{"formula": "regular C-C bond with added F near the interface of SiO2 on the polar faces of 4H-SiC (model 4)", "case": "1.1 Å into the 4H-SiC from interface 1, the Si face, (0001), of 4H-SiC against SiO2", "xc": "hybrid DFT (HSE06)", "remark": "one site in one model; the defect moves or rebonds away from this site; the passivant doesn't stay bonded at the defect; not checked against measurements", "binding energy (positive if bound) relative to interstitial F 7.2 Å into the 4H-SiC (Fermi level at the VBM of 4H-SiC) [eV]": 3.07}